ωB97X-D3(BJ) gives an intermediate of the gas-phase ligand exchange Ru(acac)3 + BH3 → RuH(acac)2 + BH2OC(CH3)(CHC(CH3)(O)) (doublet, with both the old and the new bonds; acac: acetylacetonate) a length of the Ru–O bond that is cleaved in the reaction of 2.02 Å, a Mayer bond order for the ruthenium–oxygen bond that undergoes cleavage in the reaction of 0.49, a length of the B–H bond that is cleaved in the reaction of 1.30 Å, a Mayer bond order for the boron–hydrogen bond that undergoes cleavage in the reaction of 0.56, a d(Ru–H) for the bond formed by the reaction of 1.68 Å and a Ru-H Mayer bond order (bond formed by the reaction) of 0.43.